According to ωB97X-D3(BJ), the transition state for the gas-phase addition reaction OsO4 + H2S → OsO3(OH)(SH) (singlet-state reaction) has a breaking H–S bond length of 1.64 Å, a Mayer bond index of the breaking H···S bond of 0.53, a distance between the Os and S atoms of the bond being made of 2.68 Å, a MBO of the forming Os–S bond of 0.57, a distance between the H and O atoms of the bond being made of 1.21 Å and a MBO of the forming H–O bond of 0.44.